Simulation summary

formula; system; theory; remark; result
a-Al2O3 on a-InGaZn4O7; "Zn atom (bonded to 4 O at 1.98 to 2.22 Å; 2.5 Å from the defect's centre; 1.2 Å into the amorphous Al2O3 from the interface) at N on O's site with added H (charge +5; spin moment 1 μB; 1.1 Å into the amorphous InGaZn4O7 from the interface) in a stack"; r2SCAN ΔSCF on HSE06 geometries; "atoms' shifts narrowly missed their lab check; one small model of the interface; the mean of any spin-split line; includes a wider rearrangement of the stack; atoms move off their sites; includes this model's interface dipole"; zinc 2p binding energy minus its average over the interior of the amorphous InGaZn4O7 lacking the defect 2.07 eV
zinc-blende ZnS; defect pair of substitutional Na on the Zn site and a S-site vacancy, charge -1, atom: Zn with 3 S at 2.36 to 2.45 Å, 2 Zn at 3.00 Å and 1 Na at 3.15 Å, 1.9 Å from the defect; r2SCAN ΔSCF; such values missed their lab check, which had only other elements; "Zn 2p XPS chemical shift relative to the defect-free host -0.25 eV; Zn 2p BE shift due to initial-state effects, relative to the perfect lattice -0.09 eV; final-state relaxation contribution to the Zn 2p BE shift from the perfect-lattice value -0.16 eV"
amorphous Ga-Zn oxide (Ga:Zn = 1:5); "Zn atom (neighbours O at 1.80, 1.84 and 2.06 Å; nearest metal Ga at 2.75 Å; 2.06 Å from the defect) at an O vacancy (charge +2; the missing O was bonded to 1 Ga and 3 Zn; nearest metals Ga at 2.0 Å, Zn at 2.1 Å, Zn at 2.6 Å, Zn at 2.7 Å and Ga at 3.2 Å)"; HSE06 ΔSCF on r2SCAN geometries; "not checked against measurements; a learned potential made the glass; without the cell's charged background, about 0.2 eV higher per unit of positive charge"; Zn 2p core-level shift (CLS) from the mean Zn binding energy in the pristine film 1.61 eV
amorphous 1:3:2 indium-gallium-zinc oxide; metal atom (of those within 4 Å) whose 1s level changes most at an O vacancy (charge +2); r2SCAN ΔSCF; "not checked against measurements; a learned potential made the glass; without the cell's charged background, about 0.2 eV higher per unit of positive charge; some sites include a lasting rearrangement of the glass"; "Zn 2p ⟨ΔE_b⟩ over 13 Zn sites (zero at the mean Zn binding energy of the film without defects) 0.32 eV; Zn 2p BE shift vs. the defect-free film's Zn mean (lowest of 13 Zn sites) -0.57 eV; highest Zn 2p core-level shift among 13 Zn sites, relative to the mean Zn 2p binding energy of the defect-free film 1.22 eV; ΔE_B(Zn 2p) relative to the Zn average in the defect-free film (mean of the 4 sites coordinated to 3 O) 0.79 eV; ΔE_B(Zn 2p) relative to the Zn average in the defect-free film (mean of the 7 sites coordinated to 4 O) 0.04 eV"
amorphous In-Zn oxide (In:Zn = 1:5); "Zn atom (with a share of the trapped electrons; neighbours O at 2.00, 2.03 and 2.06 Å; nearest metal Zn at 2.53 Å; 1.88 Å from the defect) at an O vacancy holding one H (charge -1; as H on metal; the missing O was bonded to 4 Zn; nearest metals Zn at 1.7 Å, Zn at 1.8 Å, Zn at 1.9 Å, Zn at 2.1 Å and Zn at 3.2 Å)"; r2SCAN ΔSCF; "not checked against measurements; a learned potential made the glass; it may ionize in a larger cell; metals trap two of the electrons, and in HSE06 such forms are almost never as stable as charge +1; without the cell's charged background, about 0.2 eV higher per unit of positive charge"; Zn 2p core-level shift (CLS) from the mean Zn binding energy in the pristine film -0.25 eV
a-In-Zn-O (cation ratio In:Zn = 2:1); "Zn atom (neighbours O at 1.94, 1.96, 2.00 and 2.03 Å; nearest metal Zn at 2.74 Å), quenched sample no. 8, free of defects"; r2SCAN ΔSCF; "not checked against measurements; a learned potential made the glass"; Zn 2p core-level shift (CLS) from the mean Zn binding energy in the pristine film -0.47 eV
a-In-Zn-O (cation ratio In:Zn = 1:2); "Zn atom (with a share of the trapped electrons; neighbours O at 1.98, 2.00 and 2.01 Å; nearest metal In at 2.58 Å; 1.82 Å from the defect) at an O vacancy (charge 0; the missing O was bonded to 2 In and 2 Zn; nearest metals In at 1.8 Å, Zn at 1.8 Å, Zn at 2.5 Å, In at 2.7 Å and Zn at 3.1 Å)"; r2SCAN ΔSCF; "not checked against measurements; a learned potential made the glass"; Zn 2p core-level shift (CLS) from the mean Zn binding energy in the pristine film 0.12 eV
a-Ga-Zn-O (cation ratio Ga:Zn = 1:2); "Zn atom (neighbours O at 1.96, 1.97, 2.02 and 2.06 Å; nearest metal Zn at 2.86 Å; 3.05 Å from the defect) at interstitial H (charge +1; as a hydroxyl; nearest metals Zn at 2.3 Å, Zn at 2.4 Å, Ga at 2.6 Å, Zn at 2.7 Å and Zn at 3.1 Å)"; r2SCAN ΔSCF; "not checked against measurements; a learned potential made the glass; includes a lasting rearrangement of the glass; without the cell's charged background, about 0.2 eV higher per unit of positive charge"; Zn 2p core-level shift (CLS) from the mean Zn binding energy in the pristine film 0.23 eV
a-In-Zn-O (cation ratio In:Zn = 1:1); "Zn atom (neighbours O at 1.82, 1.90 and 1.93 Å; nearest metal In at 3.02 Å; 2.03 Å from the defect) at an O vacancy (charge +2; the missing O was bonded to 1 In and 2 Zn; nearest metals Zn at 2.0 Å, In at 2.1 Å, Zn at 2.4 Å, Zn at 3.4 Å and Zn at 3.4 Å)"; LAK ΔSCF on r2SCAN geometries; "not checked against measurements; a learned potential made the glass; includes a lasting rearrangement of the glass; without the cell's charged background, about 0.2 eV higher per unit of positive charge"; Zn 2p core-level shift (CLS) from the mean Zn binding energy in the pristine film 0.88 eV
a-Ga-Zn-O (cation ratio Ga:Zn = 1:1); "Zn atom (neighbours O at 1.95, 2.09, 2.14 and 2.46 Å; H at 1.67 Å; nearest metal Zn at 2.88 Å; 1.67 Å from the defect) at an O vacancy holding one H (charge +1; as H on metal; the missing O was bonded to 1 Ga and 2 Zn; nearest metals Zn at 1.7 Å, Zn at 2.0 Å, Ga at 2.9 Å, Ga at 3.0 Å and Ga at 3.4 Å)"; HSE06 ΔSCF on r2SCAN geometries; "not checked against measurements; a learned potential made the glass; without the cell's charged background, about 0.2 eV higher per unit of positive charge"; Zn 2p core-level shift (CLS) from the mean Zn binding energy in the pristine film 0.54 eV
amorphous 2:1:3 indium-gallium-zinc oxide; "Zn atom (neighbours O at 1.91, 1.92 and 2.09 Å; H at 1.67 Å; nearest metal Zn at 2.69 Å; 1.67 Å from the defect) at interstitial H (charge -1; as H on metal; nearest metals Zn at 1.7 Å, Zn at 1.7 Å, Zn at 2.5 Å, Zn at 2.7 Å and In at 3.0 Å)"; r2SCAN ΔSCF; "not checked against measurements; a learned potential made the glass; usually not the lowest form at this charge; includes a lasting rearrangement of the glass; without the cell's charged background, about 0.2 eV higher per unit of positive charge"; Zn 2p core-level shift (CLS) from the mean Zn binding energy in the pristine film 0.24 eV
amorphous 3:1:2 indium-gallium-zinc oxide; "Zn atom (neighbours O at 1.95, 1.96 and 2.03 Å; H at 1.63 Å; nearest metal Ga at 2.90 Å; 1.63 Å from the defect) at an O vacancy holding one H (charge -1; as H on metal; the missing O was bonded to 1 In and 2 Zn; nearest metals Zn at 1.8 Å, Zn at 2.0 Å, In at 2.1 Å, In at 3.3 Å and Ga at 3.4 Å)"; HSE06 ΔSCF on r2SCAN geometries; "not checked against measurements; a learned potential made the glass; it may ionize in a larger cell; metals trap two of the electrons, and in HSE06 such forms are almost never as stable as charge +1; without the cell's charged background, about 0.2 eV higher per unit of positive charge"; Zn 2p core-level shift (CLS) from the mean Zn binding energy in the pristine film 0.45 eV